## non-crystalline Ga-Zn oxide of metal composition Ga:Zn = 5:1, O atom (neighbours Ga at 1.87 Å (which has 4 O), Ga at 1.87 Å (4 O), Zn at 1.97 Å (4 O); 2.53 Å from the defect) at an O vacancy (charge 0; the missing O was bonded to 2 Ga and 1 Zn; nearest metals Ga at 1.4 Å, Ga at 1.6 Å, Zn at 2.3 Å, Ga at 2.8 Å and Ga at 3.2 Å)
LAK with a full core hole on r2SCAN geometries results
remark: such values missed their lab check; a learned potential made the glass
O K-edge absorption onset shift relative to the same atom without the defect: 0.27 eV
shift of the intensity-weighted mean energy of the O K-edge absorption vs. the same atom with the defect absent: -0.28 eV

## a-In–Ga–Zn–O with cation ratio In:Ga:Zn = 2:1:3, O atom (neighbours Ga at 1.90 Å (which has 4 O), Zn at 2.04 Å (4 O), Zn at 2.19 Å (4 O), In at 2.21 Å (5 O); 2.19 Å from the defect) at an O vacancy (charge 0; the missing O was bonded to 3 In and 1 Zn; nearest metals In at 2.2 Å, In at 2.3 Å, Zn at 2.4 Å, Zn at 3.2 Å and Zn at 3.2 Å)
r2SCAN with a full core hole results
remark: such values missed their lab check; a learned potential made the glass; it may ionize in a larger cell; includes a lasting rearrangement of the glass
O K-edge absorption onset shift relative to the same atom without the defect: 0.05 eV
shift of the intensity-weighted mean energy of the O K-edge absorption vs. the same atom with the defect absent: -0.31 eV

## a-In–Ga–Zn–O with cation ratio In:Ga:Zn = 3:1:1, O atom (neighbours In at 2.01 Å (which has 4 O), In at 2.14 Å (5 O), In at 2.24 Å (6 O); 2.52 Å from the defect) at an O vacancy (charge 0; the missing O was bonded to 2 In and 1 Ga; nearest metals In at 1.6 Å, Ga at 1.7 Å, In at 2.2 Å, In at 3.1 Å and Zn at 3.5 Å)
r2SCAN with half a core hole results
remark: such values missed their lab check; a learned potential made the glass
O K-edge absorption onset shift relative to the same atom without the defect: -0.31 eV
shift of the intensity-weighted mean energy of the O K-edge absorption vs. the same atom with the defect absent: -0.38 eV

## non-crystalline In-Zn oxide of metal composition In:Zn = 1:5, O atom (of a hydroxyl; neighbours Zn at 1.94 Å (which has 4 O), Zn at 1.97 Å (4 O), Zn at 2.40 Å (4 O); H at 1.014 Å; 1.01 Å from the defect) at interstitial H (charge +1; as a hydroxyl; nearest metals Zn at 2.3 Å, Zn at 2.4 Å, Zn at 2.5 Å, Zn at 2.6 Å and Zn at 3.1 Å)
r2SCAN with half a core hole results
remark: such values missed their lab check; a learned potential made the glass
O K-edge absorption onset shift relative to the same atom without the defect: 1.37 eV
shift of the intensity-weighted mean energy of the O K-edge absorption vs. the same atom with the defect absent: 1.26 eV

## amorphous In-Ga oxide (In:Ga = 1:2), O atom (neighbours Ga at 1.84 Å (which has 4 O), Ga at 1.90 Å (4 O), Ga at 1.93 Å (4 O); 3.87 Å from the defect) at an O vacancy (charge +2; the missing O was bonded to 2 In and 1 Ga; nearest metals Ga at 2.2 Å, In at 2.5 Å, Ga at 2.5 Å, In at 2.9 Å and In at 3.5 Å)
r2SCAN with a full core hole results
remark: such values missed their lab check; a learned potential made the glass
O K-edge absorption onset shift relative to the same atom without the defect: 0.53 eV
shift of the intensity-weighted mean energy of the O K-edge absorption vs. the same atom with the defect absent: -0.07 eV

## amorphous Ga-Zn oxide (Ga:Zn = 1:2), O atom (neighbours Zn at 1.85 Å (which has 3 O), Ga at 1.87 Å (4 O), Ga at 1.91 Å (4 O); 1.99 Å from the defect) at an O vacancy (charge +2; the missing O was bonded to 1 Ga and 2 Zn; nearest metals Zn at 1.8 Å, Ga at 1.9 Å, Zn at 2.2 Å, Ga at 3.1 Å and Zn at 3.4 Å)
LAK with a full core hole on r2SCAN geometries results
remark: such values missed their lab check; a learned potential made the glass; includes a lasting rearrangement of the glass
O K-edge absorption onset shift relative to the same atom without the defect: 0.19 eV
shift of the intensity-weighted mean energy of the O K-edge absorption vs. the same atom with the defect absent: 0.00 eV

## amorphous In-Zn oxide (In:Zn = 1:2), O atom (neighbours Zn at 1.93 Å (which has 4 O), Zn at 1.96 Å (4 O), In at 2.16 Å (6 O), Zn at 2.28 Å (5 O); 3.98 Å from the defect) at an O vacancy (charge 0; the missing O was bonded to 1 In and 3 Zn; nearest metals Zn at 1.5 Å, Zn at 1.7 Å, Zn at 1.8 Å, In at 2.8 Å and In at 2.9 Å)
LAK with a full core hole on r2SCAN geometries results
remark: such values missed their lab check; a learned potential made the glass
O K-edge absorption onset shift relative to the same atom without the defect: -0.20 eV
shift of the intensity-weighted mean energy of the O K-edge absorption vs. the same atom with the defect absent: 0.16 eV

## amorphous In-Ga-Zn oxide (In:Ga:Zn = 1:3:6), O atom (neighbours Zn at 1.90 Å (which has 3 O), Zn at 1.97 Å (4 O), Zn at 2.02 Å (4 O), Zn at 2.05 Å (4 O); 2.74 Å from the defect) at an O vacancy (charge +2; the missing O was bonded to 1 Ga and 3 Zn; nearest metals Zn at 2.3 Å, Zn at 2.5 Å, Zn at 2.6 Å, Ga at 2.8 Å and Zn at 3.2 Å)
LAK with a full core hole on r2SCAN geometries results
remark: such values missed their lab check; a learned potential made the glass; includes a lasting rearrangement of the glass
O K-edge absorption onset shift relative to the same atom without the defect: 0.08 eV
shift of the intensity-weighted mean energy of the O K-edge absorption vs. the same atom with the defect absent: -0.09 eV

## non-crystalline In-Ga oxide of metal composition In:Ga = 1:1, O atom (neighbours Ga at 2.00 Å (which has 4 O), In at 2.15 Å (5 O), In at 2.24 Å (6 O), In at 2.39 Å (6 O); 2.19 Å from the defect) at an O vacancy (charge +2; the missing O was bonded to 1 In and 3 Ga; nearest metals Ga at 2.2 Å, Ga at 2.3 Å, Ga at 2.3 Å, In at 2.7 Å and Ga at 3.0 Å)
r2SCAN with half a core hole results
remark: such values missed their lab check; a learned potential made the glass
O K-edge absorption onset shift relative to the same atom without the defect: 0.24 eV
shift of the intensity-weighted mean energy of the O K-edge absorption vs. the same atom with the defect absent: -0.01 eV

## amorphous In-Ga-Zn oxide (In:Ga:Zn = 1:4:1), O atom (of a hydroxyl; neighbours Ga at 1.94 Å (which has 5 O), In at 2.09 Å (5 O); H at 0.987 Å; 0.99 Å from the defect) at interstitial H (charge +1; as a hydroxyl; nearest metals Ga at 2.4 Å, Ga at 2.6 Å, In at 2.6 Å, Ga at 2.8 Å and Ga at 2.9 Å)
r2SCAN with half a core hole results
remark: such values missed their lab check; a learned potential made the glass; includes a lasting rearrangement of the glass
O K-edge absorption onset shift relative to the same atom without the defect: 1.64 eV
shift of the intensity-weighted mean energy of the O K-edge absorption vs. the same atom with the defect absent: 1.93 eV

## low-density amorphous InGaZnO4 (4.75 g/cm³), O atom (neighbours Ga at 1.88 Å (which has 4 O), In at 2.03 Å (5 O), In at 2.11 Å (3 O); 3.15 Å from the defect) at an O vacancy (charge 0; the missing O was bonded to 1 In and 2 Ga; nearest metals In at 1.6 Å, Ga at 1.6 Å, Ga at 2.5 Å, Ga at 3.3 Å and Ga at 3.6 Å)
LAK with a full core hole on r2SCAN geometries results
remark: such values missed their lab check; a learned potential made the glass; includes a lasting rearrangement of the glass
O K-edge absorption onset shift relative to the same atom without the defect: -0.39 eV
shift of the intensity-weighted mean energy of the O K-edge absorption vs. the same atom with the defect absent: -0.11 eV

## Ga2O3 (amorphous), O atom (neighbours Ga at 1.87 Å (which has 4 O), Ga at 1.91 Å (4 O), Ga at 1.92 Å (3 O); 3.22 Å from the defect) at an O vacancy (charge 0; the missing O was bonded to 3 Ga; nearest metals Ga at 1.4 Å, Ga at 1.7 Å, Ga at 2.5 Å, Ga at 3.3 Å and Ga at 3.4 Å)
r2SCAN with half a core hole results
remark: such values missed their lab check; a learned potential made the glass
O K-edge absorption onset shift relative to the same atom without the defect: -0.83 eV
shift of the intensity-weighted mean energy of the O K-edge absorption vs. the same atom with the defect absent: -0.06 eV